DFT results

Compound; System; Functional; Remark; Result
reaction cod* → cyclo[CH2CH2CHCHCH2CHCHCH]* + H* on Al/Cu-terminated η2-CuAl(001) (axes b < c < a); cod: 1,5-cyclooctadiene; harmonic transition-state theory on RPBE//rev-vdW-DF2; -; "lg(k_fwd/s⁻¹) at 200 °C 0.4; lg(k_fwd/s⁻¹) at 300 °C 2.5; lg(k_fwd/s⁻¹) at 400 °C 4.0; 300 °C reverse rate constant per site at unit coverages, log10(k/s⁻¹) 6.8; log10 of the reactive sticking coefficient at 300 °C -13.3"
NH₂N* dissociation to NH₂* + N* at the (100) surface of rhodium; -; harmonic transition-state theory on optB88-vdW//rev-vdW-DF2; the same calculation in rev-vdW-DF2 missed its lab check on barriers; "lg(k_fwd/s⁻¹) at 200 °C 6.1; lg(k_fwd/s⁻¹) at 300 °C 7.2; lg(k_fwd/s⁻¹) at 400 °C 7.9; 300 °C reverse rate constant per site at unit coverages, log10(k/s⁻¹) -4.7"
W(CH₃)₆* → W(CH₂)(CH₃)₅* + H* on Cl-precovered, Si-terminated tetragonal WSi₂(112) (6.4 Cl/nm²); periodic surface cell of 1.24 square nanometres; harmonic transition-state theory on rev-vdW-DF2; "this method missed its lab check on clean surfaces' barriers; the surface itself rearranges; an adsorbed state may be short-lived; only a state on top of the layer, and a chemisorbed one may have been missed; the layer has a lower arrangement that the search missed; the layer rearranges into a higher form than its reference, and a lower one may exist; may include a further rebuilding of the surface; only an estimate, as no saddle converged; may be too fast, as any rise to the separated fragments isn't counted"; "lg(k_fwd/s⁻¹) at 200 °C 1.6; lg(k_fwd/s⁻¹) at 300 °C 3.2; lg(k_fwd/s⁻¹) at 400 °C 4.4"
elementary step SiCl₄(ads) → SiCl₃(ads) + Cl(ads) on PF₃-precovered (2.9 nm⁻²) δ-Ni₂Si(100) with Ni termination, indexed in the b < a < c setting; periodic surface cell of 1.05 square nanometres; harmonic transition-state theory on r2SCAN+rVV10//rev-vdW-DF2; "the same calculation in rev-vdW-DF2 missed its lab check on clean surfaces' barriers; the layer rearranges into a higher form than its reference, and a lower one may exist; the saddle is mainly another motion than the bond's breaking"; "lg(k_fwd/s⁻¹) at 200 °C 6.8; lg(k_fwd/s⁻¹) at 300 °C 7.7; lg(k_fwd/s⁻¹) at 400 °C 8.4; 300 °C reverse rate constant per site at unit coverages, log10(k/s⁻¹) -4.4"
cyclo[CH(SiH₃)CHCHCHCH]* → cyclo[CH(SiH₂)CHCHCHCH]* + H* on the Si-terminated HfSi(210) surface (b < c < a setting); -; harmonic transition-state theory on r2SCAN+rVV10//rev-vdW-DF2; "the same calculation in rev-vdW-DF2 missed its lab check on barriers; the saddle has no imaginary mode on a rigid slab"; "lg(k_fwd/s⁻¹) at 200 °C 9.9; lg(k_fwd/s⁻¹) at 300 °C 10.3; lg(k_fwd/s⁻¹) at 400 °C 10.5; 300 °C reverse rate constant per site at unit coverages, log10(k/s⁻¹) 11.7; log10 of the reactive sticking coefficient at 300 °C 0.0"
the reaction Ni(iPr-amd)2* → Ni(iPr-amd)* + iPr-amd* on Al/Ni-terminated NiAl(110) precovered with 4.9 C2H5 per nm²; 1.64 nm² cell, iPr-amd: N,N'-diisopropylacetamidinate; harmonic transition-state theory on optB88-vdW//rev-vdW-DF2; "the same calculation in rev-vdW-DF2 missed its lab check on clean surfaces' barriers; the barrier may be too high, as the path starts above the reactants' lowest state; may be too fast, as any rise to the separated fragments isn't counted"; "lg(k_fwd/s⁻¹) at 200 °C -19.5; lg(k_fwd/s⁻¹) at 300 °C -13.8; lg(k_fwd/s⁻¹) at 400 °C -9.9; decadic logarithm of the reactive sticking coefficient at 300 °C in the absence of blocking by the layer -21.7"
the reaction SiIN(CH3)2* → N(CH3)2* + SiI* on Si-terminated Mo5Si3(110); -; harmonic transition-state theory on rev-vdW-DF2; this method missed its lab check on barriers; "lg(k_fwd/s⁻¹) at 200 °C 2.3; lg(k_fwd/s⁻¹) at 300 °C 4.0; lg(k_fwd/s⁻¹) at 400 °C 5.2; 300 °C reverse rate constant per site at unit coverages, log10(k/s⁻¹) 1.8"
the reaction CF4* → CF3* + F* on W(110); -; harmonic transition-state theory on optB88-vdW//rev-vdW-DF2; the same calculation in rev-vdW-DF2 missed its lab check on barriers; "lg(k_fwd/s⁻¹) at 200 °C 1.4; lg(k_fwd/s⁻¹) at 300 °C 3.4; lg(k_fwd/s⁻¹) at 400 °C 4.9; 300 °C reverse rate constant per site at unit coverages, log10(k/s⁻¹) -11.8; log10 of the reactive sticking coefficient at 300 °C -9.6"